Simulation summary

crystal  symmetry  case  theory  remark  result
a-InGaZnO (In:Ga:Zn = 2:3:1)  -  O atom (bonded to 3 In and 1 Zn; to 2 In and 1 Ga without the defect; 2.79 Å from the defect) at interstitial H (charge -1; as a hydroxyl; nearest metals In at 2.6 Å, Ga at 2.6 Å, In at 2.7 Å, Ga at 2.8 Å and In at 2.8 Å)  DFT (r2SCAN)  not checked against measurements; a learned potential made the glass; metals trap two of the electrons, and in HSE06 such forms are almost never as stable as charge +1; includes a lasting rearrangement of the glass; without the cell's charged background, about 0.2 eV higher per unit of positive charge; with the core hole its sign may differ  initial-state O 1s binding-energy shift (relative to its element's mean in the defect-free film) -0.24 eV; initial-state O 1s binding-energy shift (relative to the same atom without the defect) -0.06 eV
bare Al(111)  -  N atom (bonded to O, and to 3 Al of the surface) of intact adsorbed NO, coverage 0.91 per nm²  RPBE ΔSCF on r²SCAN+rVV10 geometries  not checked against measurements; at best metastable, as a reacted form is lower  core-level N 1s binding-energy shift (relative to N bonded to 3 H in gaseous NH3, after adding the adsorbate-free surface's work function) -4.00 eV
zinc-blende gallium(III) arsenide  F-43m  nearest-neighbor v_As–Be_Ga pair, defect charge +2, point group C3v  DFT (r2SCAN)  -  mean distance from Be to 3 As neighbours (for the defect's Be, 64-site cell, one k-point) 2.212 Å; net spin moment 0 μB
SiH4 adsorbed on the Si-terminated TaSi2(10-12) surface pre-covered by 17.7 Ta nm⁻²  -  simulation cell of 1.53 nm² in the surface plane  rev-vdW-DF2  an adsorbed state may be short-lived; it may split as it lands; the layer has a lower arrangement that the search missed  net Bader charge on the adsorbate -1.05 e; work function change on adsorption 0.07 eV; highest harmonic wavenumber of the adsorbate 2143 cm-1
a-InGaZnO (In:Ga:Zn = 3:1:1)  -  In atom (bonded to 5 O; 2.82 Å from the defect) at an O vacancy with one H 3.4 Å away (charge -1; as H on metal; the missing O was bonded to 2 In, 1 Ga and 1 Zn; the metals nearest to the vacant site are In at 1.9 Å, In at 1.9 Å, In at 2.5 Å, Zn at 2.5 Å and Ga at 3.3 Å)  DFT (r2SCAN)  such values missed their lab check, which had only other elements; a learned potential made the glass; metals trap two of the electrons, and in HSE06 such forms are almost never as stable as charge +1  quadrupole coupling C_Q of ¹¹⁵In -179 MHz; field-gradient asymmetry η 0.72
stibnite antimony(III) sulfide  Pnma  point defect Ga_Sb, Wyckoff position 4c, coordinated by 5 S at an average distance of 2.70 Å  hybrid DFT (HSE06)  -  distance from the Ga atom to its nearest neighbour, S (charge 0) 2.26 Å; displacement of the Ga atom from the lattice site (charge 0) 0.66 Å; distance from the Ga atom to its nearest neighbour, S (charge -2) 2.69 Å; displacement of the Ga atom from the lattice site (charge -2) 0.32 Å
beta-trisilicon tetranitride  -  nearest-neighbor Si_N–Mg_Si pair, charge 0, spin 1/2, on the N site with 3 Si at a mean 1.73 Å, about Cs symmetry, nucleus: N with 3 Si at 1.72 to 1.76 Å, 1.76 Å from the atom with the most spin, mean of 2 alike  hybrid DFT (HSE06)  -  net p spin on the atom (in its PAW sphere) 0.028 electrons
regular Si-Si bond with added H and F near the interface of SiO2 on Si(001) (model 3)  -  z = 1.6 Å into Si, with z = 0 at interface 1  DFT (r2SCAN)  one site in one model; shallow levels aren't counted; its depth differs with its charge  stable charge across the gap of Si 0.00 e
third transition state in the aqueous oxidation of the Si-Ge bond of Si(GeH3)(OH)F-GeH3 (a cluster model of SiGe) by HO2⁻  -  3 further explicit waters, etchant at 1 mol/L, multistep oxidation; at this point: Ge-O forms, O-O breaks and H transfer  ωB97M-V/SMD//B3LYP-D4  -  intrinsic atomic orbital charge on the central Si 1.62 e; intrinsic atomic orbital charge on the leaving Ge -0.33 e
individual Au adatom at the Pt(111) B-step with triangular microfacets  -  -  transition-state theory on RPBE with PBEsol's prefactor  the same calculation in r2SCAN+rVV10 missed its lab check on barriers; the program warned about an electronic state  rate per path of descending the step by a hop (25 °C) 3.1e+08 s⁻¹; rate per path of descending the step by a hop (100 °C) 1.7e+09 s⁻¹; rate per path of descending the step by a hop (250 °C) 1.2e+10 s⁻¹; rate per path of descending the step by a hop (400 °C) 3.5e+10 s⁻¹
Si2N2O (disilicon dinitride oxide)  Cmc21  nearest-neighbor H_i–N_O pair, lowest formation energy configuration for each q  DFT (r2SCAN)  the pair may not be bound; not checked against measurements  transition level above valence band (0/-2) 4.78 eV; pressure coefficient of the transition level's height above the valence band (0/-2) 37 meV/GPa; pressure coefficient of the transition level's depth below the conduction band (0/-2) 29 meV/GPa
clean 4H-SiC(11-20) surface  -  C atom (in C4H12NSi; bonded to 3 H and N; one of 2 alike) of reacted SiMe3(NMe2) (split into C4H12NSi (on C and Si) and CH3 (on Si)), surface coverage 0.93 nm⁻²  HSE06 ΔSCF on r²SCAN+rVV10 geometries  its lab check passed, but had no case like this; other products may be lower  core-level C 1s binding energy (from the vacuum level of the adsorbate-free surface, calibrated to one measured line) 291.19 eV; core-level C 1s binding-energy shift (relative to the substrate's own line) 3.30 eV
clean Mo(110) surface  -  band of the bend of CH bonded to two C and Mo (the lower in wavenumber of 2 such; one mode per cell) at the reacting site before the step C5H5* → C5H4* + H* (earlier: Cp is adsorbed alone), lateral cell size 1.1 nm²  DFT-PBEsol  such values missed their lab check in r2SCAN+rVV10  harmonic wavenumber 647 cm-1
ordered Hf0.5Zr0.5O2  Pc  nearest-neighbor Sc_Hf–N_O pair, polar orthorhombic phase, Hf and Zr in alternate (001) planes, charge +3, spin 1/2, on the O site with 2 Hf and 1 Zr at a mean 2.11 Å, about C1 symmetry, nucleus: O with 2 Hf at 2.12 to 2.21 Å and 2 Zr at 2.14 to 2.30 Å, 2.53 Å from the atom with the most spin  hybrid DFT (HSE06)  -  principal ¹⁷O hyperfine value (smallest in size) -2.23 MHz; principal ¹⁷O hyperfine value (middle in size) -2.33 MHz; principal ¹⁷O hyperfine value (largest in size) -12.0 MHz; core-polarization part of the isotropic ¹⁷O hyperfine coupling 2.31 MHz
polar Pca2₁ HfO2 containing Ba on 6.25% of cation sites together with compensating O-site vacancies on 3.12% of O sites  -  epitaxially strained to the (001) plane of the polar phase at 0% biaxial strain, in its own lowest-energy orientation, single Hf30Ba2O62 SQS  DFT-PBEsol  not checked against measurements  calculated band gap (counting any defect levels) 3.81 eV
wurtzite GaN  P63mc  Fe on Ga's site next to interstitial N, charge +2, spin 2, about C1 symmetry, nucleus: Ga with 4 N at 1.94 to 1.97 Å, 3.26 Å from the atom with the most spin  r²SCAN on HSE06 geometries  may be spin-contaminated; the isotropic part lacks core polarization; in a test radical the isotropic part was over 25% off the all-electron value  isotropic ⁶⁹Ga hyperfine coupling a 7.19 MHz; axial ⁶⁹Ga hyperfine coupling b (A∥ = a + 2b) 1.57 MHz
GaSb (gallium(III) antimonide)  F-43m  B_Ga at the Ga core of the 30° Shockley partial dislocation, Burgers vector 1/6⟨112⟩, line along ⟨110⟩, glide plane (111), core structure: glide set, with its core atoms paired along the line, one defect per 17.3 Å of line  dielectric-dependent r²SCAN hybrid on r²SCAN geometries  the same calculation in r2SCAN missed its lab check in Si; an electronic state is unsure  binding energy to the dislocation (positive if they attract, charge 0) 0.35 eV
amorphous HfAl2O5 network  -  reaction Hf-O + NH3 → Hf-NH2 + H-O of one molecule with one Hf-O bond, one 1.95 Å bond chosen for a low-energy saddle point, first coordination shell 6 O around the attacked Hf and 1 Al + 1 Hf around the leaving O, whose bond angle is 161°  rev-vdW-DF2 on r²SCAN+rVV10 geometries  not checked against measurements; a learned potential made the glass; other bonds change too; the search is unsure in glasses with a metal; includes a lasting rearrangement of the glass  energy of the molecule beside the bond before it reacts (relative to the free gas and the empty glass) 0.93 eV
amorphous In-Ga-Zn oxide (In:Ga:Zn = 3:2:1)  -  O atom (bonded to 2 In and 1 Ga; 2.80 Å from the defect) at an O vacancy (charge 0; the missing O was bonded to 1 In and 2 Ga; nearest metals Ga at 1.5 Å, Ga at 1.7 Å, In at 2.7 Å, Ga at 3.3 Å and Zn at 3.6 Å)  HSE06 on r²SCAN geometries  such values missed their lab check; a learned potential made the glass  quadrupole coupling C_Q of ¹⁷O 5.34 MHz
ordered Sc0.125Al0.875N  Cm  point defect Cd_Sc, alloy with ordered site occupancies  DFT (r2SCAN)  this charge state isn't settled  Bader charge of the Cd atom (defect charge +1) 1.03 e
TiB2 (titanium diboride)  P6/mmm  point defect Bi_B  DFT (r2SCAN)  not checked against measurements; may not be converged with the cell's size  solution energy (against bulk Bi and bulk B) 12.40 eV
near-interface V_O–N defect in the o-HfO2(100)/a-SiO2 stack  -  0.3 Å from interface 1, on the orthorhombic HfO2 side  hybrid DFT (HSE06)  one site in one model; this method missed its lab check  isotropic N-14 hyperfine coupling of the atom with the most spin (charge state 0) 27.7 MHz
fluorinated anatase TiO2(101) carrying 5.2 on-top (terminal) and 5.2 bridging F per square nanometre  -  etch step *TiF2 + HCl(g) → *TiF2-Cl + H (on 1 O) (HCl splitting its H-Cl bond), periodic slab with a lateral area of 1.16 nm²  transition-state theory on RPBE//r²SCAN+rVV10  not checked against measurements  log10 of the rate of crossing the barrier in s⁻¹ (from the gas at 1 Torr, per free site, 25 °C) -24.5; log10 of the rate of crossing the barrier in s⁻¹ (from the gas at 1 Torr, per free site, 250 °C) -13.0; log10 of the rate of crossing the barrier in s⁻¹ (from the gas at 1 Torr, per free site, 600 °C) -6.8
ReAl6  Cmcm  point defect Re_i  DFT (r2SCAN)  not checked against measurements; a lower path may exist  migration volume (along c) -5.1 Å³; Vineyard attempt frequency (along c) 24 THz; magnitude of the saddle's imaginary frequency (along c) 1.0 THz